Crystal	Space group	Case	Functional	Electron work function [eV]
Fe₂MnNi₃(010) slab	Amm2	6.9 Å thick	HISS	4.09
AlAuCaMg(001) slab	C2/m	7.6 Å thick	r2SCAN	3.26
Ag₄Au₃Mg₂(100) slab	C2/m	8.7 Å thick	HSE06	3.94
AuZn₅(010) slab	P2₁/m	12.0 Å thick	AM05	3.66
GeMn₂	-	(101̄0)-oriented film, ~14 Å thick	PBEsol	4.38
AlIrRuTi	-	(110)-oriented film, thickness ≈ 11 Å, Tl substituted for the outermost Al	PBEsol	4.38
L12 Mn₃Sb(111) slab	Pm3̄m	4.3 Å thick	r2SCAN	3.91
LaHg2	-	(11-20) film, about 8 Å thick, with Ga for the outermost Hg	r2SCAN	3.82
NbMoN	P4/nmm	(100) surface, 12.3 Å film	r²SCAN+SOC	3.74
Ga₂HfZr₂(101) slab	P4/mbm	11.5 Å thick	HSE06	3.72
AlRu₃Ta₂(101) slab	P4/mmm	11.8 Å thick	PBEsol	3.90
BNi₆Y₂	-	(111)-oriented film, thickness ≈ 9 Å, indices referred to the ordered cell	r2SCAN	3.72